DFT results

## H-covered Si(001)-2×1, reaction SiHCl3(g) + H* → SiHCl2* + HCl(g) (exchange with a surface group; the two bonds swap partners) at a surface Ge atom next to Ge, 2.36 nm² cell
transition-state theory on ωB97M-V//r2SCAN+rVV10 with a CCSD(T) cluster correction results
remark: not checked against measurements
log10 of the rate constant of crossing the barrier in s⁻¹ (from the adsorbed state, 800 °C): 3.4
log10 of the rate constant of crossing the barrier in s⁻¹ (from the adsorbed state, 1000 °C): 4.9

## ZrSiO4 (I41/amd), Er on Zr's site
DD-RSH-CAM results
remark: a lower state may be missing; a charge may not be stable; this method missed its lab check; 4f levels left out
transition level above valence band (0/-1): 1.43 eV
transition level below conduction band (0/-1): 6.55 eV

## (101) surface of α-cristobalite SiO<sub>2</sub> with a single-silanol density of 4.9 nm⁻², ordered monolayer of the silanetriol C6H8O3Si (O-H* + R-Si(OH)3 → O-Si(OH)2R* + H2O, R = phenyl), 4.9 molecules per nm², 2 per cell
BEEF-vdW on rev-vdW-DF2 geometries results
remark: not checked against measurements; the silanes aren't cross-linked; includes a rearrangement of the surface
reaction energy per molecule (from the uncoated surface and the gas, negative if favourable): -0.42 eV

## baddeleyite-type (P21/c) Hf<sub>0.5</sub>Zr<sub>0.5</sub>O<sub>2</sub> with Y substituting 6.25% of the cations, dopant-compensating vacancies on 1.56% of the O sites and additional uncompensated vacancies on 3.12% of the O sites, stress-free, one quasi-random Hf15Zr15Y2O61 cell
r2SCAN+rVV10 results
remark: an electronic state is unsure
effective coordination number of O: 3.4
mean bond length of O: 2.135 Å

## coincidence interface of tetragonal WSi2(110) with N-terminated TiN(111), matched at 4:9 surface cells, rotated by 0.2°, TiN strained by 1.2% and 0.4%
r2SCAN meta-GGA results
remark: not checked against measurements; an idealized interface; a lower structure may exist
work of cleaving inside the WSi2, leaving its interfacial layer attached: 4.50 J/m²

## gas-phase dissociation MoCp(CO)2(NO)⁺ → Mo(CO)2(NO) + Cp⁺
ωB97M-V//ωB97X-D3(BJ) results
remark: not checked against measurements; the double hybrid and the other functionals disagree
dissociation energy at 0 K: 6.05 eV

## gaseous Mg(OH)2⁻, doublet, anion of: dihydroxomagnesium
ωB97X-D3(BJ) results
zero-point energy: 0.661 eV
lowest harmonic wavenumber: 156 cm-1
highest harmonic wavenumber: 3938 cm-1

## amorphous In-Zn oxide (In:Zn = 2:1), O atom (neighbours Zn at 2.03 Å (which has 4 O), In at 2.16 Å (5 O), In at 2.21 Å (5 O), In at 2.47 Å (6 O); 2.4 Å from the defect) at interstitial H (charge -1; as H on metal; nearest metals In at 1.8 Å, In at 1.9 Å, Zn at 2.9 Å, In at 3.0 Å and Zn at 3.4 Å)
r2SCAN meta-GGA results
remark: not checked against measurements; a learned potential made the glass; usually not the lowest form at this charge; without the cell's charged background, about 0.2 eV higher per unit of positive charge; with the core hole its sign may differ
initial-state O 1s binding-energy shift (relative to its element's mean in the defect-free film): 0.11 eV
initial-state O 1s binding-energy shift (relative to the same atom without the defect): -0.61 eV

## tungsten silicide (I4/mmm), mode I cleavage on (103), C11b structure, cut between atomic planes 2.00 Å apart, with W and Si outermost on both sides
r2SCAN+rVV10 on r2SCAN geometries results
remark: not checked against measurements
relaxed work of separation (both faces together, in the 1×1 cell): 5.73 J/m²
rigid work of separation (both faces together, unrelaxed): 6.07 J/m²
peak traction (in rigid separation, estimated at r2SCAN's peak opening): 48.5 GPa

## Pca2_1 Hf<sub>0.5</sub>Zr<sub>0.5</sub>O<sub>2</sub>:(Gd,Ti) with 12.5% Gd and 6.25% Ti on the cation sublattice and 3.12% charge-compensating V_O on the O sublattice, stress-free, one quasi-random Hf13Zr13Gd4Ti2O62 cell
r2SCAN meta-GGA results
remark: the polar phase is strongly distorted
mean static permittivity (at fixed strain): 25.5
static permittivity along the long axis a (at fixed strain): 22.0
static permittivity along b (at fixed strain): 26.6
static permittivity along the polar axis c (at fixed strain): 27.8

## In-Ga-Zn oxide (amorphous, 4:2:3 metal atomic ratio), In atom (bonded to 4 O and 1 H; to 5 O without the defect; 2.09 Å from the defect) at an O vacancy holding two H (charge 0; as two H on metals; the missing O was bonded to 2 In and 2 Ga; nearest metals Ga at 1.7 Å, Ga at 2.2 Å, In at 2.4 Å, In at 2.4 Å and Zn at 3.6 Å)
r2SCAN meta-GGA results
remark: not checked against measurements; a learned potential made the glass; with the core hole its sign may differ
initial-state In 1s binding-energy shift (relative to its element's mean in the defect-free film): 0.19 eV
initial-state In 1s binding-energy shift (relative to the same atom without the defect): 0.12 eV

## 2H-molybdenum(IV) selenide, Sb dopant on a Se site
HSE06 hybrid DFT results
remark: may be too deep; not checked against measurements
transition level above valence band (0/-1): 0.15 eV
transition level below conduction band (0/-1): 1.26 eV

## rhombohedral YOF (R-3m), B on F's site
HSE06 hybrid DFT results
remark: a charge may not be stable; the carriers may be the host's own
lowest stable charge: -4 e

## SOCl2 adsorbed on bare RuAl(110), coverage 1.00 per nm², reacted: split into SO (on Al and Ru) and 2 × Cl (on Al and Ru), 2 S-Cl bonds opened
r2SCAN+rVV10 results
remark: this method missed its lab check; other products may be lower
reactive adsorption energy from the gas (negative if exothermic): -6.74 eV

## amorphous InGaZnO<sub>4</sub> quenched at 3 K/ps, O atom (neighbours In at 2.07 Å (which has 5 O), In at 2.11 Å (5 O), In at 2.15 Å (6 O); 2.51 Å from the defect) at an O vacancy holding one H (charge -1; as H on metal; the missing O was bonded to 1 In, 1 Ga and 2 Zn; nearest metals Ga at 1.7 Å, Zn at 1.9 Å, In at 2.4 Å, Zn at 2.5 Å and Ga at 3.5 Å)
LAK on r2SCAN geometries results
remark: such values missed their lab check; a learned potential made the glass; it may ionize in a larger cell; metals trap two of the electrons, and in HSE06 such forms are almost never as stable as charge +1
quadrupole coupling C_Q of ¹⁷O: 5.76 MHz
field-gradient asymmetry η: 0.18

## a single Fe adatom on Cu(111)
DFT (PBEsol) results
remark: the same calculation in r2SCAN+rVV10 missed its lab check on metal adatoms
adsorption energy from the free atom (negative if bound): -3.252 eV

## the reaction SiHI* → SiH* + I* on Co/Si-terminated CoSi(100)
harmonic transition-state theory on optB88-vdW//rev-vdW-DF2 results
remark: the same calculation in rev-vdW-DF2 missed its lab check on barriers; a bond is so stretched that an adsorbate may be little more than its pieces
log10 of the forward rate constant in s⁻¹ (200 °C): 9.7
log10 of the forward rate constant in s⁻¹ (300 °C): 10.1
log10 of the forward rate constant in s⁻¹ (400 °C): 10.4

## CH<sub>2</sub>C* → CH<sub>2</sub>* + C* on the Ni-terminated δ-Ni<sub>2</sub>Si(100) surface (b < a < c)
rev-vdW-DF2 results
C-C distance in the transition state (breaking bond): 2.05 Å
magnitude of the transition state's imaginary frequency (rigid slab): 272 cm-1
net Bader charge on the adsorbate in the transition state: -1.50 e
zero-point correction to the forward barrier: -0.06 eV

## SiGe (F-43m) at a substitutional P doping level of 2.2×10²⁰ cm⁻³ (Si-site dopant fraction x = 0.926%), ordered alloy, periodic array of neutral dopants, at the undoped r2SCAN lattice, no spin-orbit coupling
LAK on r2SCAN geometries results
remark: not checked against measurements
number of free electrons per dopant: 1

## ZrO2 (P42/nmc), Zn on Zr's site
r2SCAN with HSE06 band edges results
zero phonon line (electron capture at charge 0): 3.78 eV
relaxation energy (electron capture at charge 0): 3.60 eV
mean phonon energy (electron capture at charge 0): 58 meV
lower bound on the Huang Rhys factor (electron capture at charge 0): 62.2
classical barrier to nonradiative capture (electron capture at charge 0): 0.00 eV

## CH<sub>2</sub>C(O)CHC(CH)O on the (111) surface of rhodium precovered with 3.0 iodine atoms per nm², 1.01 nm² cell
optB88-vdW//rev-vdW-DF2 results
remark: the same calculation in rev-vdW-DF2 missed its lab check on clean surfaces
formation energy (against CH4(g), H2O(g) and H2(g)): 5.55 eV
change in adsorption energy from the clean surface (positive if weaker): 0.08 eV

## Ge-H bond breaking on germanium with H2O as the attacking species (GeH(GeH<sub>3</sub>)<sub>2</sub>-H cluster, aq.), 1 further explicit water, in pure water, direct path with no adduct
ωB97M-V/SMD//B3LYP-D4 results
remark: this method missed its lab check
Gibbs energy of the reactant complex relative to the separated reactants (25 °C): 18.2 kJ/mol
Gibbs energy of the transition state relative to the separated reactants (Ge-O forms, Ge-H breaks and H transfer, 25 °C): 211.9 kJ/mol
Gibbs energy of the product complex relative to the separated reactants (25 °C): 23.7 kJ/mol

## the aqueous equilibrium [Ga(H2O)6]³⁺ + I⁻ ⇌ [GaI(H2O)5]²⁺ + H2O
r2SCAN-D4/SMD//B3LYP-D4 with 12 explicit outer waters results
remark: the same calculation in ωB97M-V/SMD missed its lab check; the method's mean absolute error on like measurements is 1.9 log units
log10 of the binding constant at 25 °C: -6.5

## In-Ga-Zn oxide (amorphous, 3:2:1 metal atomic ratio), O atom (neighbours Ga at 1.83 Å (which has 4 O), In at 2.09 Å (4 O), In at 2.12 Å (5 O); 2.57 Å from the defect) at an O vacancy holding one H (charge 0; as H on metal; the missing O was bonded to 3 In; nearest metals In at 2.0 Å, In at 2.3 Å, In at 2.5 Å, In at 3.0 Å and In at 3.5 Å)
LAK on r2SCAN geometries results
remark: a learned potential made the glass; it may ionize in a larger cell; this form is never the stable one in HSE06
net s spin on the atom (in its PAW sphere): 0.005 electrons
net p spin on the atom (in its PAW sphere): 0.035 electrons

## NbSi2 (P6422), (10-10) surface, outer planes as cut: Nb2/Si/Si2/Nb at depths of 0.0/0.8/1.4/2.1 Å
RPBE//rev-vdW-DF2 results
remark: not checked against measurements
surface energy (at mid-range chemical potentials): 2.81 J/m²

## wurtzite AlN (P63mc), interstitial O, charge -2
DFT (PBEsol) results
on-site force constant of O (softest direction): 14.2 eV/Å²
on-site force constant of O (intermediate direction): 23.4 eV/Å²
on-site force constant of O (stiffest direction): 23.4 eV/Å²

## L12 TiIr<sub>3</sub> (Pm-3m), r2SCAN structure
PBEsol + Boltzmann transport with a constant mean free path results
remark: the same calculation in r2SCAN missed its lab check
ordinary weak-field Hall coefficient at 295 K (negative if electron-like): 1.60 ×10⁻¹⁰ m³/C

## near-interface trivalent germanium (two Ge back bonds, one O back bond), GeO<sub>2</sub> on Ge(001), 0.9 Å into the Ge from interface 1, total charge 0, reaction: Ge• + H2 → Ge-H + H
r2SCAN+rVV10 results
remark: one path at one site in one model; the released atom ends up bonded, not free; not checked against measurements
energy of the initial state relative to the neutral dangling bond alone and H2 in the gas: 0.28 eV
energy of the transition state relative to the neutral dangling bond alone and H2 in the gas: 1.57 eV
reaction energy from separated reactants to separated products: 1.66 eV

## HfCp2Cl2 adsorbed on bare Cu2O(111), coverage 0.81 per nm², intact
ωB97M-V//r2SCAN+rVV10 results
remark: not checked against measurements; partly dissociated, with a bond stretched by over 18%
adsorption energy (negative if bound): -3.25 eV

## amorphous InZnO_x (In/Zn = 5/1), O atom (bonded to 4 In; 3.51 Å from the defect) at an O vacancy (charge +2; the missing O was bonded to 4 In; nearest metals In at 2.1 Å, In at 2.2 Å, In at 2.4 Å, In at 2.8 Å and In at 3.6 Å)
r2SCAN meta-GGA results
remark: such values missed their lab check; a learned potential made the glass
quadrupole coupling C_Q of ¹⁷O: 2.44 MHz
field-gradient asymmetry η: 0.69

## O vacancy with added S near the amorphous HfO<sub>2</sub>/amorphous In<sub>2</sub>O<sub>3</sub> interface, 0.6 Å into the amorphous In2O3 from interface 1
r2SCAN meta-GGA results
remark: one site in one model; a lower structure may be missing; includes a wider rearrangement of the stack; not checked against measurements
binding energy (positive if bound) relative to a free S atom (charge +2 before and after): 2.43 eV

## magnesium monoxide (Fm-3m), As dopant on a Mg site
r2SCAN with HSE06 band edges results
remark: the host's gap may be too narrow
transition level above valence band (+1/0): 5.37 eV
transition level below conduction band (+1/0): 1.16 eV